Calculated properties

HgWO4 in C2/c, neutral Hg vacancy, Hg-rich
functional: r2SCAN meta-GGA
unrelaxed formation energy: 4.93 eV
change of net moment: 0.0 μB

ScCu2O4 in I4_1/a, neutral O monovacancy, oxygen-rich environment
functional: r2SCAN meta-GGA
unrelaxed formation energy: 3.06 eV
change of net moment: 0.0 μB

CuInSeS in Cc, (110) surface, ending in Se over In, from the bulk band edges
functional: HSE06 hybrid DFT
ionization potential: 5.64 eV

Sc2Se3 (131) surface in C2/c, outermost layer Sc2Se3, subsurface Sc2Se3
functional: r2SCAN meta-GGA
tensile surface stress averaged over directions: 1.0 N/m

CoNbSi (100) surface in Pnma, outermost layer Co, subsurface Si
functional: r2SCAN meta-GGA
work function: 4.81 eV

MgGa2SiAs4 in I-42m, interstitial H, in the growth that favours it most
functional: r²SCAN with HSE06 band edges
formation energy with Fermi level at valence band top (charge +1): 1.05 eV
formation energy with Fermi level at valence band top (charge 0): 2.49 eV
formation energy with Fermi level at valence band top (charge -1): 2.82 eV

Al5O3N3 (010) surface in Pmm2, outermost layer AlN, subsurface O, from the bulk band edges
functional: r2SCAN meta-GGA
ionization potential: 5.70 eV

Ga2Ge2O7 (010) surface in C2/m, outermost layer Ga, subsurface 2 O, from the bulk band edges
functional: HSE06 hybrid DFT
ionization potential: 9.46 eV

ScSbSe3 in R3m, Sc monovacancy, under the most favorable growth conditions for the defect
functional: r²SCAN+rVV10 with HSE06 band edges
remark: further charges may be stable
formation energy with Fermi level at valence band top (charge +1): 1.69 eV
formation energy with Fermi level at valence band top (charge 0): 1.57 eV
formation energy with Fermi level at valence band top (charge -1): 1.58 eV
formation energy with Fermi level at valence band top (charge -2): 1.62 eV
formation energy with Fermi level at valence band top (charge -3): 1.71 eV

Mn4As3 (001) surface in C2/m, outermost layer a half layer of Mn, subsurface As, Mn, As, Mn and MnAs
functional: r2SCAN meta-GGA
work function: 4.25 eV

HfMgN2 (21-34) surface in R-3m, outermost layer HfMgN2, subsurface HfMgN2, from the bulk band edges
functional: HSE06 hybrid DFT
electron affinity: 2.58 eV

bulk 2H-WS2, interstitial Si (Si_i) diffusion, 2+ charge state
functional: HSE06 hybrid DFT
remark: r2SCAN's barrier changed by -0.11 eV from the smaller supercell to the larger, so it may not be converged in the cell's size
migration barrier (within the (0 0 1) plane): 1.30 eV

Mg2BaSb2 in P-3m1
functional: r²SCAN+rVV10
nearest neighbours (Mg–Sb): 2.89 Å
nearest neighbours (Ba–Sb): 3.52 Å

zircon-type ScPO4 in I41/amd, C on O's site
functional: r²SCAN with HSE06 band edges
remark: further charges may be stable
transition level above valence band (+4/+2): 1.81 eV
transition level below conduction band (+4/+2): 4.89 eV
transition level above valence band (+2/+1): 1.92 eV
transition level below conduction band (+2/+1): 4.77 eV
transition level above valence band (+1/0): 2.57 eV
transition level below conduction band (+1/0): 4.12 eV

GeSiTe3 in P-31m, neutral Te vacancy, Te-rich
functional: r²SCAN+rVV10
formation energy: 1.48 eV

CuY3GeSe7 in P6_3, Cu monovacancy
functional: HSE06 hybrid DFT
remark: further charges may be stable
transition level above valence band (+1/-1): 0.25 eV
transition level below conduction band (+1/-1): 1.81 eV